{"formula": "Mg₂Ga₂S₅", "case": "two-dimensional crystal", "xc": "rVV10", "ionization potential [eV]": 5.7}
{"formula": "trigonal AlAg", "sg": "P3̄m1", "case": "4:4 superlattice", "xc": "HSE", "bulk modulus [GPa]": 87}
{"formula": "orthorhombic Cu₂AgIn", "sg": "Pmmn", "xc": "r²SCAN", "remark": "doubtful: it includes the strain energy of another functional's geometry", "formation energy [eV per atom]": 0.0}
{"formula": "Mn3Fe3Ge2", "sg": "Pmmm", "case": "1 + 1 superlattice", "xc": "GGA-PBEsol", "remark": "doubtful", "volume [Å³ per atom]": 11}
{"formula": "orthorhombic Y₂SiGe", "sg": "Amm2", "case": "1:1 superlattice", "xc": "GGA-PBEsol", "volume [Å³ per atom]": 22}
{"formula": "ω-elemental tantalum", "xc": "WC", "density of states within about 0.4 eV of the Fermi level [states/eV per atom]": 1.023}
{"formula": "VTe2", "sg": "P-3m1", "xc": "DFT-LDA", "net magnetic moment [μB per atom]": 0.0}
{"formula": "rhombohedral Nb₂Mo₂C₃", "sg": "R3̄m", "case": "2:2 superlattice", "xc": "PET-OMAD-S (machine-learned potential)", "formation energy [eV per atom]": -0.2}
{"formula": "tetragonal aluminium antimonide", "sg": "P4₂/mnm", "xc": "HSE06+BSE", "median energy of the optical transitions [eV]": 3.496}
{"formula": "SrMg2As2", "sg": "I4/mmm", "xc": "HSE", "density [g/cm³]": 3.906, "mean distance to the nearest neighbour [Å]": 2.824, "lattice constant a [Å]": 4.244, "lattice constant c [Å]": 13.50, "mean distance from As to its 4 nearest neighbours [Å]": 2.659}
{"formula": "lutetium oxide bromide", "case": "two-dimensional crystal, 180°-twisted bilayer, Br-on-O stacking", "xc": "DFT-LDA", "ionization potential [eV]": 7.3}
{"formula": "211 MAX phase vanadium aluminium carbide", "xc": "DFT-LDA", "density of states within about 0.4 eV of the Fermi level [states/eV per atom]": 0.556}
{"formula": "orthorhombic NiIrGe₂", "sg": "Pmc2₁", "case": "1:1 superlattice", "xc": "MVS", "reflectance at 589 nm [%]": 49.33, "refractive index at 589 nm": 3.545, "extinction coefficient at 589 nm": 2.707, "refractive index at 193 nm": 1.878, "extinction coefficient at 193 nm": 2.472}
{"formula": "tetragonal SnGeO₄", "sg": "P4̄2₁m", "case": "2:2 superlattice", "xc": "PET-OMat-S (machine-learned potential)", "shear modulus (Hill average) [GPa]": 81.08, "Young's modulus (Hill average) [GPa]": 211.3, "Poisson's ratio (Hill average)": 0.303, "longitudinal speed of sound in a polycrystal [km/s]": 6.734, "transverse speed of sound in a polycrystal [km/s]": 3.578, "elastic Debye temperature [K]": 532.7}
{"formula": "orthorhombic Pd₃Cu₂Sb", "sg": "Cmmm", "xc": "HSE", "density of states within about 0.4 eV of the Fermi level [states/eV per atom]": 0.276}
{"formula": "SiP", "case": "sheet, two layers, turned 180°, P over Si", "xc": "vdW-DF3-opt2", "ionization potential [eV]": 5.7}